rhombohedral Al3CoO6 (11-23) surface (R-3, #148), nonmagnetic calculation; r2SCAN; specific surface energy: 2.3 J m-2